compound, system, theory, remark, "solute binding energy relative to a substitutional site in bulk Si, negative if bound [eV]"
As substituting for Si at the Σ5 (310)[001] symmetric tilt grain boundary in diamond-cubic Si, "substituting on the most compressed Si site, charge +1, one solute atom per 0.94 nm²", r2SCAN, not checked against measurements; no finite-size charge correction, -0.07